Simulation summary

aqueous conversion of [In(C5H7NO4)(H2O)3]⁺ (distorted octahedral, singlet, ligand bound by 1 amine N and 2 carboxyl O) to [In(C5H8NO4)(OH)(H2O)3]⁺ (trigonal bipyramidal, singlet, ligand bound by 1 carboxyl O, protonated at amine N), balanced by liquid water; ligand, in any protonation state: L-glutamate
functional: r²SCAN-D4/SMD//B3LYP-D4 with no outer waters
remark: not checked against measurements
standard Gibbs free energy change at 25 °C: 8.5 kJ/mol

the aqueous conversion of [In(C3H2O4)(OH)(H2O)3] (octahedral, singlet, ligand bound by 2 carboxyl O) to [In(C3H3O4)(OH)2(H2O)3] (octahedral, singlet, ligand bound by 1 carboxyl O, protonated at carboxyl O), balanced by liquid water; ligand, in any protonation state: malonate
functional: LC-ωPBE-D3(BJ)/SMD//B3LYP-D4 with no outer waters
remark: not checked against measurements
standard Gibbs free energy change at 25 °C: 36.6 kJ/mol

the aqueous conversion of [Ni(NO3)2(H2O)4] (octahedral, triplet, ligand bound by 2 O) to [Ni(NO3)2(H2O)2] (octahedral, triplet, ligand bound by 4 O), balanced by liquid water; ligand, in any protonation state: nitrate
functional: PBE0-D3(BJ)/SMD//B3LYP-D4 with no outer waters
remark: not checked against measurements
standard Gibbs free energy change at 25 °C: 11.6 kJ/mol

the aqueous conversion of [Ca(OH)(H2O)6]⁺ (capped trigonal prismatic, singlet) to [Ca(OH)(H2O)5]⁺ (octahedral, singlet), balanced by liquid water
functional: PBE0-D3(BJ)/SMD//B3LYP-D4 with no outer waters
remark: not checked against measurements
standard Gibbs free energy change at 25 °C: -4.0 kJ/mol

aqueous conversion of [Cd(NO3)(H2O)5]⁺ (distorted pentagonal bipyramidal, singlet, ligand bound by 2 O) to [Cd(NO3)(H2O)5]⁺ (octahedral, singlet, ligand bound by 1 O), ligand, in any protonation state: nitrate
functional: ωB97M-V/SMD//B3LYP-D4 with no outer waters
remark: not checked against measurements
standard Gibbs free energy change at 25 °C: 8.9 kJ/mol

the aqueous conversion of [WOF(OH)2(H2O)2] (distorted octahedral, doublet) to [WOF(OH)2(H2O)] (trigonal bipyramidal, doublet), balanced by liquid water
functional: LC-ωPBE-D3(BJ)/SMD//B3LYP-D4 with no outer waters
remark: not checked against measurements
standard Gibbs free energy change at 25 °C: 6.2 kJ/mol

the aqueous conversion of [Cu(C4H5NO4)(H2O)3] (octahedral, doublet, ligand bound by 1 amine N and 2 carboxyl O) to [Cu(C4H5NO4)(H2O)2] (square pyramidal, doublet, ligand bound by 1 amine N and 2 carboxyl O), balanced by liquid water; ligand, in any protonation state: iminodiacetate
functional: r²SCAN-D4/SMD//B3LYP-D4 with no outer waters
remark: not checked against measurements
standard Gibbs free energy change at 25 °C: -6.1 kJ/mol

aqueous conversion of [Co(C2H3O3)(H2O)4]⁺ (octahedral, quartet, ligand bound by 1 alcohol OH and 1 carboxyl O, protonated at coordinated alcohol O) to [Co(C2H3O3)(H2O)3]⁺ (trigonal bipyramidal, quartet, ligand bound by 1 alcohol OH and 1 carboxyl O, protonated at coordinated alcohol O), balanced by liquid water; ligand, in any protonation state: glycolate
functional: LC-ωPBE-D3(BJ)/SMD//B3LYP-D4 with no outer waters
remark: not checked against measurements
standard Gibbs free energy change at 25 °C: 11.3 kJ/mol

the aqueous conversion of [Cu(CH4N2S)(H2O)3]⁺ (distorted tetrahedral, singlet, ligand bound by 1 S) to [Cu(CH4N2S)(H2O)2]⁺ (T-shaped, singlet, ligand bound by 1 S), balanced by liquid water; ligand, in any protonation state: thiourea
functional: ωB97M-V/SMD//B3LYP-D4 with no outer waters
remark: not checked against measurements
standard Gibbs free energy change at 25 °C: -6.6 kJ/mol

aqueous conversion of [Fe(C2H7NO)(H2O)4]²⁺ (octahedral, quintet, ligand bound by 1 alcohol OH and 1 amine N, protonated at coordinated alcohol O) to [Fe(C2H7NO)(H2O)5]²⁺ (octahedral, quintet, ligand bound by 1 alcohol OH, protonated at coordinated alcohol O), balanced by liquid water; ligand, in any protonation state: ethanolamine
functional: LC-ωPBE-D3(BJ)/SMD//B3LYP-D4 with no outer waters
remark: not checked against measurements
standard Gibbs free energy change at 25 °C: 28.4 kJ/mol

aqueous conversion of [Bi(H2O)8]³⁺ (square antiprismatic, singlet) to [Bi(H2O)9]³⁺ (tricapped trigonal prismatic, singlet), mass-balanced with liquid-phase water
functional: LC-ωPBE-D3(BJ)/SMD//B3LYP-D4 with no outer waters
remark: not checked against measurements
standard Gibbs free energy change at 25 °C: 7.2 kJ/mol

aqueous conversion of [Ga(C2H4NO2)(H2O)4]²⁺ (octahedral, singlet, ligand bound by 1 O on N and 1 carbonyl O, protonated at amide N) to [Ga(C2H5NO2)(OH)(H2O)4]²⁺ (octahedral, singlet, ligand bound by 1 carbonyl O, protonated at O on N and amide N), balanced by liquid water; ligand, in any protonation state: acetohydroxamate
functional: LC-ωPBE-D3(BJ)/SMD//B3LYP-D4 with no outer waters
remark: not checked against measurements
standard Gibbs free energy change at 25 °C: 33.9 kJ/mol